Simulation summary

## a-SiO2 slab with 4.1 surface OH per nm², reaction [C4H10O3P]* + Ru(tmm)(CO)3 → [C4H10O3P]Ru(tmm)(CO)2* + CO (Ru(tmm)(CO)3 = tricarbonyl(trimethylenemethane)ruthenium) at a full inhibitor layer of butylphosphonic acid (bound by BuPO3H2 + OH* → PC4H10O3* + H2O; 3.4 per nm²), less one molecule per cell,, 1.45 nm² cell, gas at 10 Pa
transition-state theory on optB88-vdW//r2SCAN+rVV10 results
remark: not checked against measurements; an unconfirmed saddle; one patch of a glass that a learned potential made; the slab has a lower form; with estimated vibrations
log10(r_net / s⁻¹) per site at 150 °C, competing reactions neglected: -10.3
log10(r_net / s⁻¹) per site at 250 °C, competing reactions neglected: -8.6
log10(r_net / s⁻¹) per site at 350 °C, competing reactions neglected: -7.5

## a-HfO2 slab with 6.7 surface OH per nm², H2 adsorbed on a full inhibitor layer of butylphosphonic acid (bound by BuPO3H2 + OH* → PC4H10O3* + H2O; 3.3 per nm²), 1.19 nm² cell
transition-state theory on ωB97M-V//r2SCAN+rVV10 results
remark: r2SCAN+rVV10 missed its lab check on layers' densities and losses; one patch of a glass that a learned potential made
log10 of the first-order rate constant for molecular desorption in s⁻¹ at 150 °C: 11.9
log10 of the first-order rate constant for molecular desorption in s⁻¹ at 250 °C: 11.7
log10 of the first-order rate constant for molecular desorption in s⁻¹ at 350 °C: 11.6
log10 of the first-order rate constant for molecular desorption in s⁻¹ at 450 °C: 11.5

## gas-phase reaction SiCl(CH3)3 + B(OH)(OSiH3)2 → Si(CH3)3(OB(OSiH3)2) + HCl, second reactant: a molecular model of boron's hydroxyl; surface modeled: silica
PW6B95-D3(BJ)//ωB97X-D3(BJ) results
remark: not checked against measurements
ΔH_rxn at 298 K: -3.3 kJ mol⁻¹

## wurtzite AlN with Ca on 12.5% of the cation sites and Ti on 12.5% of the cation sites, stress-free, one quasi-random Al36Ca6Ti6N48 cell, lowest unconstrained path found for polarization reversal in 48 formula units
HSE06 on r2SCAN+rVV10 geometries results
remark: not checked against measurements
ferroelectric switching barrier: 55.6 meV per formula unit

## an O vacancy near the interface of amorphous HfO2 on amorphous In3GaZn2O8, 3.4 Å into the amorphous HfO2 from interface 1, at a site bonded to 3 Hf
HSE06 results
remark: one site in one model
total spin magnetic moment (q = 0): 0.00 μ_B
shortest Hf···Hf separation across the vacancy, charge state 0: 3.17 angstrom

## a-In-Ga-Zn-O with an In:Ga:Zn atomic ratio of 4:1:1
r²SCAN results
remark: a learned potential made the glass
proportion of Ga atoms with CN = 4: 55 %
proportion of Ga atoms with CN = 5: 39 %
proportion of Ga atoms with CN = 6: 6 %

## Al2O3 (amorphous), one Ne atom, at one cell's bottleneck, in a ring of 5 Al and 5 O atoms, centred 1.82 Å from the nearest atom of the undisturbed glass, closest contact Ne to Al 2.01 Å
PBE0-D3(BJ) on r2SCAN+rVV10 geometries results
remark: not checked against measurements; a learned potential made the glass
E_TS − E_gas for permeation (TS: highest point of the easiest path through the glass, gas: free-gas reference state): 2.70 eV
activation energy for diffusion, from the most stable site to the top of the easiest path through the glass: 2.48 eV

## reaction RuO2⁺(g) → RuO(g) + O⁺(g)
ωB97M-V//ωB97X-D3(BJ) results
remark: not checked against measurements
ΔE_diss(0 K): 8.94 eV

## a-InGaZnO4, O atom (bonded to 3 In; 3.43 Å from the defect) at an O vacancy holding one H (charge -1; as H on metal; the missing O was bonded to 3 In and 1 Zn; nearest metals Zn at 1.6 Å, In at 2.0 Å, In at 2.3 Å, In at 2.5 Å and Ga at 3.6 Å)
r²SCAN results
remark: not checked against measurements; a learned potential made the glass; metals trap two of the electrons, and in HSE06 such forms are almost never as stable as charge +1; without the cell's charged background, about 0.2 eV higher per unit of positive charge; with the core hole its sign may differ
O 1s BE shift (initial state only) vs. mean O BE of the defect-free film: -0.45 eV
initial-state ΔBE(O 1s) vs. the same atom without the defect: -0.03 eV

## α-In2Se3-type monolayer of Ga2Se3 in its polar form, the polar form is taken with its fourfold metal below and sixfold above, in an applied vertical field D/ε0, positive upward, atoms held fixed, steps are vacuum above minus below, without the applied field's own drop
LDA results
remark: not checked against measurements
potential step ΔV under a vertical field of -2 V/nm: -2842.5 mV
potential step ΔV under a vertical field of -1 V/nm: -2025.8 mV
potential step ΔV under a vertical field of -0.4 V/nm: -1535.4 mV
potential step ΔV under a vertical field of 0 V/nm: -1208.5 mV
potential step ΔV under a vertical field of 0.4 V/nm: -881.6 mV
potential step ΔV under a vertical field of 1 V/nm: -391.0 mV

## tetragonal (P42/nmc) phase of ZrO2 with cation-site Y on 12.5% of cation sites and anion-site F on 6.25% of anion sites, stress-free, one quasi-random Zr28Y4O60F4 cell
r²SCAN results
remark: the same calculation in r2SCAN+rVV10 missed its lab check
relative energy with respect to the ferroelectric Pca2_1 phase: 13.4 meV per formula unit

## host-network oxygen near the interface of a-InGaZnO4 covered by a-SiO2, 2.2 Å into the amorphous InGaZnO4 from interface 2, total charge +1, reaction: O-H → H on another O, sought towards the channel's middle
r²SCAN results
remark: one path at one site in one model; the products have a lower arrangement; only H's modes are counted; not checked against measurements
zero-point energy correction to the forward activation energy, with hydrogen: -0.141 eV
zero-point energy contribution to the forward reaction barrier for deuterium: -0.099 eV
zero-point correction to the reverse barrier with hydrogen: -0.141 eV
ZPVE correction to the reverse reaction barrier with D: -0.100 eV
change in reaction energy due to zero-point energy, for hydrogen: 0.000 eV
zero-point energy contribution to ΔE of reaction, with deuterium: 0.000 eV

## gas-phase reaction ZnCl(OEt) → ZnCl(OH) + C2H4
ωB97M(2)//PBE0-D3(BJ) results
remark: not checked against measurements
single-step enthalpy barrier at 298 K: 250.9 kJ mol⁻¹

## H-covered NiAl(110) at a coverage of 4.3 H atoms/nm², starting from the clean surface, reaction 1/2 H2(g) → H(surface), 0.92 nm² cell
r2SCAN+rVV10 results
remark: this method missed its lab check
mean ΔE_rxn from zero up to this coverage: -0.44 eV
avg. reaction energy, initial coverage 1.1 nm⁻², final coverage as stated: -0.45 eV

## cleavage of the Si–O bond by NH3 in water for the Si(OH)2F-OSiH3 cluster model of SiO2, 3 further explicit waters, etchant at 1 mol/L, associative path
ωB97M-V/SMD//B3LYP-D4 results
remark: this method missed its lab check
effective activation Gibbs energy at 25 °C (maximum rise above the lowest preceding minimum, reactants included): 92.6 kJ mol⁻¹
per-bond log10 TST rate (rate in s⁻¹) for 1 M etchant at T = 25 °C: -3.4
Eyring log(k_2/M⁻¹ s⁻¹) per bond at 25 °C and infinite dilution: -3.4

## Cl-doped β-Ga2O3 (C2/m, 1.67% of O sites substituted, 9.5×10²⁰ cm⁻³), periodic array of neutral dopants, site beside 3 Ga (1 of them tetrahedral), at the undoped r2SCAN lattice, site symmetry m
r²SCAN results
remark: not checked against measurements
mean bond distance between the chlorine atom and its first neighbours: 2.349 angstrom
smallest interatomic separation between Cl and its nearest neighbors (NN): 2.285 angstrom
max. Cl NN distance: 2.381 angstrom
Cl off-center displacement: 0.37 angstrom
average first-nearest-neighbor (1NN) distance at the host site prior to substitution: 1.909 angstrom

## a free-standing (100) film of 6 cation layers cut from polar orthorhombic (Pca21) Hf0.5Zr0.5O2, polar axis c, Hf and Zr in alternate planes, at +3% biaxial strain, bare
r2SCAN+rVV10 results
remark: not checked against measurements; it may have no barrier to the lower form; only metastable
mean cation q_Bader (cation layer 1 from the +P face): 2.57 e
mean cation q_Bader (cation layer 2 from the +P face): 2.67 e
mean cation q_Bader (cation layer 3 from the +P face): 2.68 e
mean cation q_Bader (cation layer 4 from the +P face): 2.68 e
mean cation q_Bader (cation layer 5 from the +P face): 2.66 e
mean cation q_Bader (cation layer 6 from the +P face): 2.59 e

## TaN (P-6m2), free-standing 0.51 nm thick (10-10) film, 4 atomic layers, unlike faces with the top one Ta-terminated, 300 K, current along [0001]
r²SCAN results
remark: not checked against measurements; a lower magnetic state may have been missed
Sharvin conductance per unit width: 4.30 G₀/nm
Sharvin conductance per unit area: 0.654 ×10¹⁵ S/m²
ballistic conductance per unit area normalised by its bulk value: 27.7
conductivity relative to bulk at the same constant relaxation time: 37.4

## initially bare bixbyite In2O3(111), after adsorbing 4.5 H per nm², 1.78 nm² cell
r2SCAN+rVV10 results
remark: a rebuilt layer, which a real surface needn't reach; electrons probably enter the slab's conduction band, so it's sensitive to the cell and method
number of broken back bonds per cell: 1

## parallel-stacked bilayer WS2 along the AbA BcB → AbA CaC sliding path, at +2% biaxial strain, sites lettered from the bottom, anions in capitals
rev-vdW-DF2 results
remark: not checked against measurements; sensitive to the choice of valence shells
FK-model line energy of a shear stacking boundary: 0.956 eV/nm
tensile domain wall energy (Frenkel-Kontorova model): 1.522 eV/nm
tensile domain-wall width w from the Frenkel-Kontorova (FK) model: 6.21 nm

## Ru2Si (Pnma), free-standing [010] NW (diameter 0.45 nm), 5 atoms per repeat, as Ru3Si2
r²SCAN results
remark: this method missed its lab check on elements' work functions; magnetic here, unlike the bulk, perhaps spuriously
work function: 4.29 eV

## single Mo adatom on the Ta(110) surface whose outermost layer is one-quarter Sb
r2SCAN+rVV10 results
remark: the adatom is metastable, as it's lower once it enters or rearranges the surface; the adatom is partly embedded, or the surface buckles under it; the added element's arrangement is assumed
energy change for site exchange with a surface atom: -2.275 eV

## polar o-HfO2 with 3.12% of the cations replaced by Ni and 1.56% of the O sites left vacant as compensation, stress-free, one quasi-random Hf31NiO63 cell, uniform polarization reversal with oxygen crossing the cation planes, through Pbcm
r2SCAN+rVV10 results
remark: not checked against measurements
ferroelectric switching barrier: 165.2 meV per formula unit
energy difference between the reversed and initial states at fixed dopant positions: 0.0 meV per formula unit
half the switched polarization along c: 67.5 μC/cm2

## D022 vanadium trialuminide, r2SCAN structure
r2SCAN + Boltzmann transport with a constant mean free path results
remark: this method missed its lab check; the mean Hall coefficient's sign depends on the scattering that is assumed; the bands' parts of the mean Hall coefficient nearly cancel, so unequal scattering could change even its sign
ordinary low-field Hall coefficient R_H for B ∥ a at 295 K (negative for electrons): -5.58 ×10⁻¹⁰ m³/C
ordinary Hall coefficient R_0 in the low-field limit (T = 295 K, H ∥ c, negative for electrons): 64.4 ×10⁻¹⁰ m³/C
orientationally averaged weak-field ordinary Hall coefficient at 295 K: 17.7 ×10⁻¹⁰ m³/C